Simulation summary

- Cd2HgSeTe2 (space group #156): r²SCAN (remark: doubtful: it includes the strain energy of another functional's geometry) heat of formation -0.5 eV per atom
- Ga6Se5S, arsenic incorporated on the selenium sublattice (AsSe) (site 5 of 5) in a sheet, 1 out of 15: GGA-PBE ionization energy 5.5 eV
- IrCu2Al3 (space group #12), germanium incorporated on the aluminum sublattice (GeAl) (14-fold site), 1 out of 12: PET-OMAD-S (machine-learned potential) substitution energy 1.3 eV
- CdTeMoO6 (space group #113), two-dimensional structure, 2L: rev-vdW-DF2 ionization energy 8.2 eV
- Na3Cl2Br (space group #139), (110) surface plane, 8.6 Å thick film: DFT-LDA conduction band minimum below the vacuum level 2.3 eV
- Mg2CdZnO4 (space group #8), (010) surface plane, 8.4 Å thick film: GGA-PBE surface energy γ 1.0 J m-2
- Hf2SSe2Te (space group #156), bromine incorporated on the sulfur sublattice (BrS), +1.2% biaxial strain in the (0001) plane (indexed on the ordered cell), 1 in 4: rSCAN near-Fermi-level density of states (DOS, window half-width ≈ 0.4 eV) 0.233 states/eV per atom
- GaBSb2 (space group #160), (11-20) surface plane, 8.0 Å thick film: GGA-PBEsol ionization energy 4.7 eV
- NaTl (space group Fd-3m), (001) surface, 3.7 Å film: PET-MAD-S 1.6 (machine-learned potential) surface energy γ 0.4 J m-2
- NaCl-type barium monosulfide, neutral sulfur monovacancy (VS), in the sulfur-rich limit, using a cell of 32 atoms: SevenNet-0+D3(BJ) (machine-learned potential) ΔE_f 3.6 eV
- TiTaC2 (space group #166), (11-20) surface plane, 4.6 Å thick film: GGA-PBEsol near-Fermi-level density of states (DOS, window half-width ≈ 0.2 eV) 0.526 states/eV per atom
- TiSnS4 (space group #10), niobium incorporated on the tin sublattice (NbSn), 1 out of 4: PBE+D3(BJ) substitution energy -2.0 eV
- In2GaN3 (space group #36), (100) surface plane, 10.4 Å thick film: GGA-PBE ⟨d_NN⟩ 2.026 Å, slab thickness between the outermost nuclei 8.545 Å, shortest interatomic distance 1.955 Å
- monteponite (cadmium monoxide), (110) surface plane, 8.5 Å thick film: MACE-MPA-0 (machine-learned potential) surface energy γ 1.1 J m-2 [experiment: CdO (Fm-3m): mean surface energy = 0.5 J/m² (rough surface enthalpy from heat of dissolution of powder, heat of solution calorimetry)]
- hcp Zn (space group P63/mmc), (10-10) surface, 9.0 Å film: DFT-LDA vacuum work function 4.4 eV [experiment: Zn (P63/mmc): work function = 4.28 eV (contact potential)]
- AgCuCl2 (space group #156): SevenNet-0 (machine-learned potential) elastic stiffness coefficient c44 5.39 GPa, ν_H 0.422, speed of sound (longitudinal, polycrystalline) 3.446 km/s, polycrystalline shear wave velocity 1.268 km/s, Debye temperature from elastic wave velocities 150.6 K